Computed values

formula, symmetry, system, measured, method, remark, result
ZrVAl2, I4/mmm, -, -, PET-MAD-S 1.6 (machine-learned potential), -, lowest optical phonon at the zone centre (negative if imaginary) 49.65 cm⁻¹
tetragonal B4PAsSb2, #121, -, -, PBEsol on HSE06 bands with spin–orbit coupling, doubtful, "hole mobility at 300 K (in the basal plane) 4297 cm²/(V s); hole mobility at 300 K (along c) 4545 cm²/(V s); hole mobility at 300 K (in the strained plane, on average) 4297 cm²/(V s); hole mobility at 300 K (normal to the strained plane) 4545 cm²/(V s)"
Cs2AgRhF6, Fm-3m, on the lattice of Cs2KRhF6, -, r2SCAN-L, -, calculated smallest direct gap 1.553 eV
rhombohedral InGa3P2Sb2, #160, -, -, DFT-LDA, -, formation energy -0.1 eV per atom
trigonal MgZn2Te3, #164, -, -, DFT (PBEsol), -, formation energy -0.4 eV per atom
Ga2AsSb, Cm, -, "GaAs0.5Sb0.5 (alloy, F-43m): band gap = 0.81 eV", r2SCANh, -, calculated smallest direct gap 0.819 eV
monoclinic Ba2GeS2Se2, #11, -, -, r2SCAN meta-GGA, -, static dielectric constant 12
orthorhombic Ag2CdHfSe2Te2, #42, -, -, r2SCAN meta-GGA, -, volume 31 Å³ per atom
triclinic ZrAuF6, #2, -, -, MS-B86bl, doubtful: it includes the strain energy of another functional's geometry, formation energy -2.3 eV per atom
Sr2Bi3, Immm, -, -, DFT (PBEsol), -, formation energy -0.7 eV per atom
orthorhombic Ca2Rh2Mg, #71, -, -, r2SCAN meta-GGA, without LO-TO splitting, highest zone-center phonon frequency 300 cm⁻¹
orthorhombic RuPtCuAl, #47, -, -, AM05, -, volume 13 Å³ per atom
tetragonal CaCu2AlS4, #121, -, -, DFT (PBEsol), -, volume 18 Å³ per atom
rhombohedral Ni3Si2, #166, -, -, MACE-MPA-0 (machine-learned potential), without LO-TO splitting, highest zone-center phonon frequency 421 cm⁻¹
trigonal Ge3C, #156, -1.6% biaxial strain in the (10-10) plane, -, GFN1-xTB (tight binding), -, volume 18 Å³ per atom
BaPd2Pt2Ag, Imm2, -, -, HSE06 hybrid DFT, -, volume 19 Å³ per atom